Computed values

According to DFT (PBEsol), YNi2In (P6_3/mmc, No. 194) has an elastic constant C33 of 130.8 GPa, an elastic constant C44 of 45.25 GPa, a Poisson's ratio (Hill average) of 0.335, a longitudinal speed of sound in a polycrystal of 4.539 km/s, a transverse speed of sound in a polycrystal of 2.262 km/s and an elastic Debye temperature of 293.1 K. According to rVV10, Zr3TaS8 (R-3m, No. 166) has an elastic constant C33 of 43.96 GPa, an elastic constant C44 of 5.28 GPa and a Poisson's ratio (Hill average) of 0.289. According to HISS, Sr3Ta2TiO9 (P-3m1, No. 164) has an elastic constant C33 of 312.9 GPa, an elastic constant C44 of 123.1 GPa and a Poisson's ratio (Hill average) of 0.281. According to r2SCAN meta-GGA, TiIrSi (P-6m2, No. 187) has an elastic constant C33 of 345.5 GPa, an elastic constant C44 of 74.45 GPa, a Poisson's ratio (Hill average) of 0.327, a longitudinal speed of sound in a polycrystal of 5.718 km/s, a transverse speed of sound in a polycrystal of 2.901 km/s and an elastic Debye temperature of 398.5 K. At the DFT (PBEsol) level, NbMo4 (I4/m, No. 87) shows an elastic constant C33 of 470.3 GPa, an elastic constant C44 of 96.90 GPa, a Poisson's ratio (Hill average) of 0.305, a longitudinal speed of sound in a polycrystal of 6.431 km/s, a transverse speed of sound in a polycrystal of 3.405 km/s and an elastic Debye temperature of 452.5 K. In experiments on Nb0.2Mo0.8 (alloy, bcc, Im-3m), the Debye temperature is 461 K (calorimetric). At the DFT (PBEsol) level, ZrTaAlC (P63mc) shows an elastic constant C33 of 276.6 GPa, an elastic constant C44 of 129.0 GPa and a Poisson's ratio (Hill average) of 0.218. According to DFT (PBEsol), ZrCoSi (P4/nmm, No. 129) has an elastic constant C33 of 291.8 GPa, an elastic constant C44 of 103.0 GPa, a Poisson's ratio (Hill average) of 0.258, a longitudinal speed of sound in a polycrystal of 6.803 km/s, a transverse speed of sound in a polycrystal of 3.886 km/s and an elastic Debye temperature of 525.7 K. According to r2SCAN meta-GGA, CsKMg2As2 (P4mm) has an elastic constant C33 of 22.66 GPa, an elastic constant C44 of 8.16 GPa, a Poisson's ratio (Hill average) of 0.224, a longitudinal speed of sound in a polycrystal of 3.424 km/s, a transverse speed of sound in a polycrystal of 2.043 km/s and an elastic Debye temperature of 217.8 K. At the DFT (PBEsol) level, ordered Ba0.5Sr0.5Rh3Zn2 (P6/mmm, No. 191) shows an elastic constant C33 of 233.4 GPa, an elastic constant C44 of 59.50 GPa, a highest zone-centre vibration of the computed cell of 287.5 cm⁻¹, an energy of mixing from SrRh3Zn2 and BaRh3Zn2 in the P6/mmm structure of 3.195 meV/atom, a Poisson's ratio (Hill average) of 0.320 and a longitudinal speed of sound in a polycrystal of 4.735 km/s. At the DFT (PBEsol) level, Zr4C3P (R-3m, No. 166) shows an elastic constant C33 of 369.3 GPa, an elastic constant C44 of 168.5 GPa, a Poisson's ratio (Hill average) of 0.214, a longitudinal speed of sound in a polycrystal of 7.903 km/s, a transverse speed of sound in a polycrystal of 4.768 km/s and an elastic Debye temperature of 651.7 K. At the DFT (PBEsol) level, WCr4 (I4/m, No. 87) shows an elastic constant C33 of 514.7 GPa, an elastic constant C44 of 104.3 GPa, a Poisson's ratio (Hill average) of 0.308, a longitudinal speed of sound in a polycrystal of 6.500 km/s, a transverse speed of sound in a polycrystal of 3.425 km/s and an elastic Debye temperature of 495.8 K.